Calculated properties

Rb2IrO2F4 [C2/m], Se substituting for O, 1 in 8 by r2SCAN0 (remark: doubtful) -> theoretical widest gap near the Fermi level 2.719 eV
SrAuBi2, thin film exposing the (100) face, thickness: approx. 7 Å, indexing: ordered cell, substitution: Eu for outermost Sr by r2SCAN -> theoretical band gap 0.00 eV
SrBiSe2F [#129], 2D sheet, 2-layer by HSE06+D3 -> ionization potential 5.43 eV
SrRh6Ge3Si [P-6m2], Sb substituting for Si, 1 in 6 by r2SCAN -> density of states within about 0.4 eV of the Fermi level 0.386 states/eV per atom